tantalum monophosphide (TaP) (I41md, tetragonal), suspended (112)-oriented film, 0.43 nm in thickness,, Ta-terminated upper face, dissimilar lower face, 4 atomic layers, I ∥ [1-10] at 300 K
functional: PBEsol + non-self-consistent spin-orbit coupling on rescaled r2SCAN geometries
remark: not checked against measurements; very sensitive to the Fermi level
ballistic conductance per unit width: 0.372 G₀/nm
Sharvin conductance per unit cross section GSh/A: 0.0668 ×10¹⁵ S/m²
Sharvin conductance per unit area relative to the bulk value: 1.75
CRTA conductivity divided by the bulk value at identical τ: 0.963

O vacancy near the interface between amorphous HfO2 and monolayer MoS2, HfO2 on top, a-HfO2 side, 5.2 Å from interface 1, site with 4 Hf nearest neighbors
functional: TASK
remark: one site in one model; shallow levels aren't counted; a nearby site is lower; a lower state of another sort isn't counted; a lower structure may be missing
energetically favoured defect charge q throughout the energy gap of single-layer MoS2: 2 e

initially bare Cu(110), after adsorbing 1.4 N per nm², reaction NH3(g) → N(surface) + 3/2 H2(g), 0.72 nm² cell
functional: RPBE//r2SCAN+rVV10
remark: r2SCAN+rVV10 missed its lab check
mean reaction energy between zero coverage and this coverage: 2.12 eV

zinc-blende GaAs (F-43m), vacancy of As next to a vacancy of Ga, charge 0, atom: As with 4 Ga at 2.40 to 2.50 Å, 4.0 Å from the defect
functional: HSE06 ΔSCF on r2SCAN geometries
remark: such values missed their lab check; one k-point can split like atoms by about 0.3 eV
change in arsenic 3d binding energy from its perfect-crystal value: 0.32 eV

a-InGaZnO (In:Ga:Zn = 1:3:6), Ga atom (neighbours O at 1.83, 1.85 and 1.88 Å; H at 1.66 Å; nearest metal Zn at 3.06 Å; 1.66 Å from the defect) at an O vacancy holding one H (charge +1; as H on metal; the missing O was bonded to 1 In, 2 Ga and 1 Zn; nearest metals Ga at 1.8 Å, Zn at 1.9 Å, In at 2.6 Å, Ga at 2.9 Å and Ga at 3.3 Å)
functional: LAK on r2SCAN geometries
remark: such values missed their lab check; a learned potential made the glass; includes a lasting rearrangement of the glass; the sign means little, as η is near 1
⁷¹Ga quadrupolar coupling constant C_Q: 11.1 MHz
asymmetry ηQ of the quadrupole coupling tensor: 0.90

bare RuAl(110), surface Ru atom (bonded to 6 Al and 4 Ru, and to N of the adsorbate; 0.2 Å above the adsorbate-free surface's top heavy atom) beside reacted SiH(NMe2)3 (split into C6H18N3Si (on Ru) and H (on Ru)), coverage 1.00 per nm²
functional: r2SCAN ΔSCF on r2SCAN+rVV10 geometries
remark: its lab check passed, but had no case like this; other products may be lower
ΔBE(Ru 3d5/2) vs. the substrate peak: 0.25 eV
initial-state contribution to the Ru 3d5/2 core-level shift relative to the substrate peak: 0.34 eV
final-state term of ΔEB(Ru 3d5/2) relative to the substrate peak: -0.09 eV

monoclinic zirconium oxide (P21/c, monoclinic), Tc substituting for Zr (Tc_Zr), most stable geometry for each charge state
functional: DD-r2SCAN
remark: the supercell may bias an open shell's anisotropy; not checked against measurements
lowest principal value of the elastic dipole tensor for q = -1, EF = E_VBM (positive = expansive): -5.8 eV
P2 (principal elastic dipole components ordered P1 ≤ P2 ≤ P3, positive = expansive), q = -1, EF = E_VBM: 1.0 eV
maximum eigenvalue of the elastic dipole tensor Pij for q = -1 and EF = E_VBM (positive = expansive): 5.3 eV

amorphous InGaZnO4 with a low mass density of 5.53 g cm⁻³, O atom (bonded to 1 In, 1 Ga and 1 Zn at 1.81 to 2.08 Å), quenched structure 6, no defects
functional: HSE06 on r2SCAN geometries
remark: such values missed their lab check; a learned potential made the glass
¹⁷O quadrupolar coupling constant C_Q: 4.17 MHz

BH3 adsorbed on Ir(111)-(2×2)-O with 0.25 ML O in fcc hollows, coverage 0.98 per nm², reacted: split into B (on Ir and O), 2 × H (on Ir) and OH (with O from the surface, unbound), 3 B-H bonds opened
functional: r2SCAN+rVV10
remark: not checked against measurements; counts from the monomer, though the vapour can be largely dimers; other products may be lower
reactive chemisorption energy, gas-phase reference (negative = exothermic): -4.79 eV

gas-phase ion-pair dissociation e⁻ + TaOCl3 → TaCl3⁺ + O⁻ + e⁻
functional: PBE0-D3(BJ)//ωB97X-D3(BJ)
remark: not checked against measurements
thermochemical reaction threshold ΔE(0 K): 14.14 eV

an isolated pair of neutral N and Os atoms, lowest electronic state found, relative to the separate atoms
functional: scalar-relativistic ωB97M-V
remark: not checked against measurements
interatomic potential energy U(r) at r = 0.2 Å: 8347.3 eV
interatomic potential energy U(r) at r = 0.25 Å: 5118.8 eV
interatomic potential energy U(r) at r = 0.3 Å: 3333.9 eV
interatomic potential energy U(r) at r = 0.35 Å: 2233.5 eV
interatomic potential energy U(r) at r = 0.4 Å: 1539.8 eV
interatomic potential energy U(r) at r = 0.45 Å: 1093.6 eV

aluminum and silicon co-doped monoclinic Hf0.5Zr0.5O2 (P21/c) on 12.5% and 6.25% of cation sites respectively, with 3.12% of O sites vacant for charge compensation, cell and ions relaxed to zero stress, single Hf13Zr13Al4Si2O62 SQS cell
functional: HSE
orientationally averaged static dielectric constant, clamped cell: 16.9
lowest principal static dielectric constant at constant strain: 15.2
intermediate principal static κ at fixed strain: 17.6
largest principal static εr at constant strain: 18.0

sapphire (aluminium oxide), Zr substituting for Al adjacent to H at an interstitial site (Zr_Al–H_i), q = -1, point group C3
functional: RPBE at r2SCAN's lattice
H–Al bond length at the defect: 1.690 Å

O vacancy with added H near the amorphous HfO2/amorphous InGaZn4O7 interface, z = 6.7 Å into amorphous InGaZn4O7, with z = 0 at interface 1
functional: HISS
remark: one site in one model; the glass itself may hold the carrier; the passivant doesn't stay bonded at the defect; includes a wider rearrangement of the stack; its depth differs with its charge; the same calculation in HSE06 missed its lab check
Et − Ev (+3/+1), a-InGaZn4O7: 3.35 eV

ZrO2 (polar orthorhombic, No. 29) doped with Gd and Nb on 3.12% and 3.12% of the cation sites respectively, at zero stress, one Zr30GdNbO64 SQS realization, spatially uniform switching, roles of polar and spacer layers exchanged
functional: r2SCAN+rVV10
remark: not checked against measurements
energy of the polarization-reversed state with respect to the starting state, for a fixed dopant arrangement: 0.3 meV per formula unit
half the switched polarization along c: 53.4 μC/cm2

SiMe3(NMe2) adsorbed on fluorinated monoclinic HfO2(001), with 7.6 bridging F per nm², molecular adsorbate, areal density 0.95 nm⁻²
functional: r2SCAN+rVV10
remark: one of several forms of this termination; the surface is metastable, as it has a lower form
shortest N_ads–Hf_surf bond distance: 2.49 Å
largest change in silicon-nitrogen bond length on adsorption: 0.105 Å
largest change in carbon-nitrogen bond length on adsorption: 0.043 Å
largest change in carbon-hydrogen bond length on adsorption: -0.016 Å